Simulation summary

| crystal | space group | theory | d_max from Na to its first coordination shell [Å] |
|---|---|---|---|
| NaYIr5Ag5 | Cmm2 | DFT (PBEsol) | 2.934 |
| Na2FeO3 | Cmc21 | DFT (PBEsol) | 2.387 |